r2SCAN+U gives orthorhombic RbPuBr$_3$ (Pnma) a principal component of the electric field gradient at the rubidium site of 2.27 ×10²¹ V/m², a Rb-site field-gradient asymmetry parameter of 0.89, a magnitude of e²qQ/h at the Rb site of 7.32 MHz and a highest-frequency Rb NQR line of 4.12 MHz. r2SCAN+rVV10 gives orthorhombic Ba$_3$PbTe$_4$ (Pmmm) a principal component of the electric field gradient at the lead site of 6.51 ×10²¹ V/m² and a Pb-site field-gradient asymmetry parameter of 0.33. DFT-r2SCAN gives tetragonal BaMgIrIn$_2$ (P4/mmm) a principal component of the electric field gradient at the barium site of 0.79 ×10²¹ V/m², a Ba-site field-gradient asymmetry parameter of 0.00, a magnitude of e²qQ/h at the Ba site of 4.52 MHz, a highest-frequency Ba NQR line of 2.26 MHz, a principal component of the electric field gradient at the magnesium site of -4.77 ×10²¹ V/m² and a Mg-site field-gradient asymmetry parameter of 0.00. DFT-r2SCAN predicts that orthorhombic RhPd$_2$PtGa$_2$ (Pmc2$_1$) has a principal component of the electric field gradient at the rhodium site of -2.94 ×10²¹ V/m² and a Rh-site field-gradient asymmetry parameter of 0.41. r2SCAN+rVV10 predicts that orthorhombic Nb$_2$Sb$_2$S$_7$ (Imm2) has a principal component of the electric field gradient at the antimony site of -21.2 ×10²¹ V/m², a Sb-site field-gradient asymmetry parameter of 0.36, a magnitude of e²qQ/h at the Sb site of 278 MHz and a highest-frequency Sb NQR line of 81.5 MHz. DFT-r2SCAN gives orthorhombic PdCu$_5$Zn$_2$ (Pbam) a principal component of the electric field gradient at the palladium site of -4.38 ×10²¹ V/m², a Pd-site field-gradient asymmetry parameter of 0.37, a magnitude of e²qQ/h at the Pd site of 69.8 MHz, a highest-frequency Pd NQR line of 20.4 MHz, a principal component of the electric field gradient at the zinc site of 1.48 ×10²¹ V/m² and a Zn-site field-gradient asymmetry parameter of 0.08. DFT-r2SCAN gives trigonal LaYNi$_2$Si$_2$ (P$\bar{3}$m1) a principal component of the electric field gradient at the lanthanum site of -13.3 ×10²¹ V/m², a La-site field-gradient asymmetry parameter of 0.00, a magnitude of e²qQ/h at the La site of 66.4 MHz, a highest-frequency La NQR line of 14.2 MHz, a principal component of the electric field gradient at the yttrium site of -3.35 ×10²¹ V/m² and an Y-site field-gradient asymmetry parameter of 0.00. DFT-r2SCAN gives orthorhombic SrBiCuS$_3$ (Pnma) a principal component of the electric field gradient at the strontium site of 2.01 ×10²¹ V/m², a Sr-site field-gradient asymmetry parameter of 0.21, a magnitude of e²qQ/h at the Sr site of 14.8 MHz, a highest-frequency Sr NQR line of 2.46 MHz, a principal component of the electric field gradient at the bismuth site of -28.0 ×10²¹ V/m² and a Bi-site field-gradient asymmetry parameter of 0.20. DFT-r2SCAN predicts that orthorhombic Na$_3$Cd$_2$Cl$_7$ (Cmc2$_1$) has a principal component of the electric field gradient at the cadmium site of -3.12 ×10²¹ V/m² and a Cd-site field-gradient asymmetry parameter of 0.50. DFT-r2SCAN gives orthorhombic ZrAgGaAl (Pmmm) a principal component of the electric field gradient at the zirconium site of -0.86 ×10²¹ V/m², a Zr-site field-gradient asymmetry parameter of 0.68, a magnitude of e²qQ/h at the Zr site of 3.67 MHz, a highest-frequency Zr NQR line of 1.02 MHz, a principal component of the electric field gradient at the silver site of 6.54 ×10²¹ V/m² and an Ag-site field-gradient asymmetry parameter of 0.44. DFT-r2SCAN gives orthorhombic Zr$_4$RhCu (Cmmm) a principal component of the electric field gradient at the rhodium site of -1.28 ×10²¹ V/m², a Rh-site field-gradient asymmetry parameter of 0.67, a principal component of the electric field gradient at the copper site of -4.21 ×10²¹ V/m², a Cu-site field-gradient asymmetry parameter of 0.09, a magnitude of e²qQ/h at the Cu site of 22.4 MHz and a highest-frequency Cu NQR line of 11.2 MHz. r2SCAN+U predicts that Na4CuPoO6 (C2/c) has a principal component of the electric field gradient at the copper site of -10.7 ×10²¹ V/m², a Cu-site field-gradient asymmetry parameter of 0.18, a magnitude of e²qQ/h at the Cu site of 56.8 MHz, a highest-frequency Cu NQR line of 28.5 MHz, a principal component of the electric field gradient at the polonium site of 15.2 ×10²¹ V/m² and a Po-site field-gradient asymmetry parameter of 0.11. r2SCAN+rVV10 gives trigonal molybdenum sulfide selenide (P$\bar{3}$m1) a principal component of the electric field gradient at the molybdenum site of -7.20 ×10²¹ V/m², a Mo-site field-gradient asymmetry parameter of 0.00, a magnitude of e²qQ/h at the Mo site of 3.83 MHz, a highest-frequency Mo NQR line of 1.15 MHz, a principal component of the electric field gradient at the selenium site of -10.6 ×10²¹ V/m² and a Se-site field-gradient asymmetry parameter of 0.00. DFT-r2SCAN gives rhombohedral Ca$_2$Pd$_3$Sn (R$\bar{3}$m) a principal component of the electric field gradient at the calcium site of 0.39 ×10²¹ V/m², a Ca-site field-gradient asymmetry parameter of 0.00, a magnitude of e²qQ/h at the Ca site of 0.385 MHz, a highest-frequency Ca NQR line of 0.082 MHz, a principal component of the electric field gradient at the palladium site of -7.69 ×10²¹ V/m² and a Pd-site field-gradient asymmetry parameter of 0.36. r2SCAN+rVV10 gives monoclinic ordered BaTe$_{0.5}$Se$_{0.25}$S$_{0.25}$ (P2/m) a principal component of the electric field gradient at the selenium site of -1.60 ×10²¹ V/m², a Se-site field-gradient asymmetry parameter of 0.35, a principal component of the electric field gradient at the sulfur site of -0.66 ×10²¹ V/m², a S-site field-gradient asymmetry parameter of 0.39, a magnitude of e²qQ/h at the S site of 1.10 MHz and a highest-frequency S NQR line of 0.564 MHz. DFT-r2SCAN predicts that monoclinic Ba$_3$PbO$_4$ (C2/m) has a principal component of the electric field gradient at the lead site of -38.0 ×10²¹ V/m² and a Pb-site field-gradient asymmetry parameter of 0.98. r2SCAN+U+rVV10 gives trigonal Rb$_2$CuVBr$_6$ (P$\bar{3}$m1) a principal component of the electric field gradient at the rubidium site of 1.14 ×10²¹ V/m², a Rb-site field-gradient asymmetry parameter of 0.00, a magnitude of e²qQ/h at the Rb site of 3.67 MHz, a highest-frequency Rb NQR line of 1.83 MHz, a principal component of the electric field gradient at the copper site of 5.65 ×10²¹ V/m² and a Cu-site field-gradient asymmetry parameter of 0.00. r2SCAN+rVV10 predicts that rhombohedral Y$_3$Ag$_3$ZrTe$_8$ (R$\bar{3}$m) has a principal component of the electric field gradient at the silver site of 0.40 ×10²¹ V/m², an Ag-site field-gradient asymmetry parameter of 0.24, a principal component of the electric field gradient at the yttrium site of 0.43 ×10²¹ V/m², an Y-site field-gradient asymmetry parameter of 0.38, a principal component of the electric field gradient at the zirconium site of -1.61 ×10²¹ V/m² and a Zr-site field-gradient asymmetry parameter of 0.00. r2SCAN+rVV10 gives monoclinic C$_3$H$_7$N$_3$O$_3$S (P2$_1$/c) a principal component of the electric field gradient at the sulfur site of -2.10 ×10²¹ V/m², a S-site field-gradient asymmetry parameter of 0.61, a magnitude of e²qQ/h at the S site of 3.52 MHz and a highest-frequency S NQR line of 1.87 MHz. DFT-r2SCAN predicts that tetragonal Y$_2$MgHfN (P4/mmm) has a principal component of the electric field gradient at the yttrium site of -9.63 ×10²¹ V/m², an Y-site field-gradient asymmetry parameter of 0.34, a principal component of the electric field gradient at the magnesium site of 0.12 ×10²¹ V/m², a Mg-site field-gradient asymmetry parameter of 0.00, a magnitude of e²qQ/h at the Mg site of 0.598 MHz and a highest-frequency Mg NQR line of 0.179 MHz. DFT-r2SCAN predicts that cubic Ba$_2$PdPtZn$_6$ (Fm$\bar{3}$m) has a principal component of the electric field gradient at the barium site of 0.00 ×10²¹ V/m², a principal component of the electric field gradient at the palladium site of 0.00 ×10²¹ V/m², a principal component of the electric field gradient at the platinum site of 0.00 ×10²¹ V/m², a principal component of the electric field gradient at the zinc site of -14.0 ×10²¹ V/m², a Zn-site field-gradient asymmetry parameter of 0.00 and a magnitude of e²qQ/h at the Zn site of 41.3 MHz. DFT-r2SCAN gives tetragonal Sc$_5$Mg$_2$Ag$_2$Zn (P4/mbm) a principal component of the electric field gradient at the magnesium site of 0.05 ×10²¹ V/m², a Mg-site field-gradient asymmetry parameter of 0.12, a magnitude of e²qQ/h at the Mg site of 0.231 MHz, a highest-frequency Mg NQR line of 0.069 MHz, a principal component of the electric field gradient at the silver site of -5.39 ×10²¹ V/m² and an Ag-site field-gradient asymmetry parameter of 0.37. r2SCAN+U gives AmV(PO4)2 (C2/m) a principal component of the electric field gradient at the vanadium site of 7.96 ×10²¹ V/m², a V-site field-gradient asymmetry parameter of 0.49, a magnitude of e²qQ/h at the V site of 10.0 MHz, a highest-frequency V NQR line of 2.09 MHz, a principal component of the electric field gradient at the phosphorus site of -1.66 ×10²¹ V/m² and a P-site field-gradient asymmetry parameter of 0.26. r2SCAN+rVV10 predicts that triclinic C$_9$H$_{13}$AgBr$_2$N$_4$S (P$\bar{1}$) has a principal component of the electric field gradient at the silver site of 3.14 ×10²¹ V/m², an Ag-site field-gradient asymmetry parameter of 0.55, a principal component of the electric field gradient at the sulfur site of 21.8 ×10²¹ V/m², a S-site field-gradient asymmetry parameter of 0.64, a magnitude of e²qQ/h at the S site of 36.6 MHz and a highest-frequency S NQR line of 19.5 MHz. DFT-r2SCAN gives HfIr6Si4 (P-6m2) a principal component of the electric field gradient at the hafnium site of -13.1 ×10²¹ V/m², a Hf-site field-gradient asymmetry parameter of 0.00, a magnitude of e²qQ/h at the Hf site of 1065 MHz and a highest-frequency Hf NQR line of 228 MHz. r2SCAN+U predicts that monoclinic Na$_2$PbCuF$_6$ (P2$_1$/c) has a principal component of the electric field gradient at the sodium site of 1.19 ×10²¹ V/m², a Na-site field-gradient asymmetry parameter of 0.85, a magnitude of e²qQ/h at the Na site of 3.00 MHz, a highest-frequency Na NQR line of 1.67 MHz, a principal component of the electric field gradient at the lead site of -13.4 ×10²¹ V/m² and a Pb-site field-gradient asymmetry parameter of 0.92. r2SCAN+rVV10 gives monoclinic (O$_2$)Zn$_2$F$_6$ (P2/c) a principal component of the electric field gradient at the zinc site of 1.80 ×10²¹ V/m², a Zn-site field-gradient asymmetry parameter of 0.97, a magnitude of e²qQ/h at the Zn site of 5.30 MHz, a highest-frequency Zn NQR line of 1.41 MHz, a principal component of the electric field gradient at the oxygen site of -15.0 ×10²¹ V/m² and an O-site field-gradient asymmetry parameter of 0.37. DFT-r2SCAN predicts that orthorhombic Cu$_2$Zn$_3$Al (Fddd) has a principal component of the electric field gradient at the copper site of -0.62 ×10²¹ V/m², a Cu-site field-gradient asymmetry parameter of 0.46, a magnitude of e²qQ/h at the Cu site of 3.30 MHz, a highest-frequency Cu NQR line of 1.71 MHz, a principal component of the electric field gradient at the aluminum site of -0.46 ×10²¹ V/m² and an Al-site field-gradient asymmetry parameter of 0.57. DFT-r2SCAN gives monoclinic LaRhCuSn$_2$ (P2$_1$/m) a principal component of the electric field gradient at the lanthanum site of 7.35 ×10²¹ V/m², a La-site field-gradient asymmetry parameter of 0.01, a magnitude of e²qQ/h at the La site of 36.6 MHz, a highest-frequency La NQR line of 7.84 MHz, a principal component of the electric field gradient at the rhodium site of -0.97 ×10²¹ V/m² and a Rh-site field-gradient asymmetry parameter of 0.37. r2SCAN+rVV10 gives orthorhombic AgAlTeSe (I2$_1$2$_1$2$_1$) a principal component of the electric field gradient at the silver site of 3.78 ×10²¹ V/m², an Ag-site field-gradient asymmetry parameter of 0.42, a principal component of the electric field gradient at the aluminum site of -0.166 ×10²¹ V/m², an Al-site field-gradient asymmetry parameter of 0.87, a magnitude of e²qQ/h at the Al site of 0.587 MHz and a highest-frequency Al NQR line of 0.158 MHz. DFT-r2SCAN predicts that CuMgTi(PO4)3 (R3c) has a principal component of the electric field gradient at the copper site of 1.52 ×10²¹ V/m², a Cu-site field-gradient asymmetry parameter of 0.00, a magnitude of e²qQ/h at the Cu site of 8.07 MHz, a highest-frequency Cu NQR line of 4.03 MHz, a principal component of the electric field gradient at the magnesium site of -1.04 ×10²¹ V/m² and a Mg-site field-gradient asymmetry parameter of 0.00. DFT-r2SCAN predicts that orthorhombic Ca$_2$Co$_2$Ir$_3$B$_4$ (Fmmm) has a principal component of the electric field gradient at the calcium site of -2.39 ×10²¹ V/m², a Ca-site field-gradient asymmetry parameter of 0.89, a magnitude of e²qQ/h at the Ca site of 2.35 MHz, a highest-frequency Ca NQR line of 0.461 MHz, a principal component of the electric field gradient at the cobalt site of -2.96 ×10²¹ V/m² and a Co-site field-gradient asymmetry parameter of 0.91.